Simulation summary

Mg4K2Cs2SbAs3 (I4mm) was studied in HSE06, where its E_f equals -0.73 eV per atom.

LaPt4Al3 intermetallic (R-3m) (+2.25% biaxial strain parallel to (11-20), zero out-of-plane strain) was studied in HSE06, where its density of electronic states g(E) within roughly 0.2 eV on either side of the Fermi level equals 0.234 states/eV per atom, its E_strain equals 15.89 meV/atom and its average in-plane stress (tensile positive) equals 6.039 GPa.

Within PBEsol, Fe2Ni3 intermetallic (I4/mmm) is found to have a computed band gap of 0.00 eV.

Li2Cd2PBi (R3m) was studied in PBEsol, where its density of electronic states g(E) within roughly 0.2 eV on either side of the Fermi level equals 0.051 states/eV per atom, its arithmetic mean of the Voigt and Reuss shear moduli equals 23.28 GPa, its Young's modulus E in the Hill approximation equals 59.73 GPa, its C11 equals 74.54 GPa, its C12 equals 33.89 GPa and its C13 equals 26.71 GPa.

Within PBEsol, ordered PbSe0.5Te0.5 (P-6m2) (remark: without LO-TO splitting) is found to have a highest-frequency Γ mode without LO–TO splitting of 140 cm⁻¹.

Within SCAN, Ti2CuPdGa2 intermetallic (P-6m2) is found to have a mean atomic volume of 14.6 Å³/atom.

Mg3TaRh4 intermetallic (R-3m) was studied in r2SCAN, where its mean atomic volume equals 15.0 Å³/atom.

Zr2AuCu intermetallic (P4/mmm) was studied in PET-OMat-S (machine-learned potential) (remark: doubtful: it relaxed to a cell whose proportions differ from the given one's by over 8%), where its C44 equals 41.64 GPa and its Poisson's ratio (Voigt–Reuss–Hill average) equals 0.427.

Within r2SCAN, In2CdGeN4 (I-42m) is found to have an electron effective mass of 0.06 m₀.

Within PBEsol, InGa3PSb3 (P3m1) (remark: without LO-TO splitting) is found to have a highest-frequency Γ mode without LO–TO splitting of 311 cm⁻¹.

Within PBEsol, lithium mercury thallium sulfide (LiHg2TlS4) (I-42m) is found to have a mean atomic volume of 24.3 Å³/atom.

Within MS1, TiSi3C4 (Pmm2) is found to have a harmonic average of the effective mass of holes over crystal directions of 1.100 m₀.